{"compound": "tetragonal HfVGa", "space_group": "No. 129", "method": "DFT-PBEsol", "lattice constant a [Å]": 3.677, "lattice parameter c [Å]": 7.255, "crystal density [g/cm^3]": 10.13, "nearest-neighbor distance averaged over all atoms [Å]": 2.635}